{"formula": "Mn3I7Br", "sg": "P3m1", "xc": "r²SCAN+U+rVV10", "worst-axis ρ0λ [×10⁻¹⁶ Ω m²]": 62.1, "charge-current spin polarization Pj [%]": 100}
{"formula": "TiAl3", "sg": "I4/mmm", "xc": "r2SCAN meta-GGA", "worst-axis ρ0λ [×10⁻¹⁶ Ω m²]": 44.3}
{"formula": "ordered Zr0.5Ti1.5Pd", "sg": "P4mm", "xc": "r2SCAN meta-GGA", "worst-axis ρ0λ [×10⁻¹⁶ Ω m²]": 22.4}
{"formula": "Ni5Zn6", "sg": "Immm", "xc": "r2SCAN meta-GGA", "worst-axis ρ0λ [×10⁻¹⁶ Ω m²]": 14.3}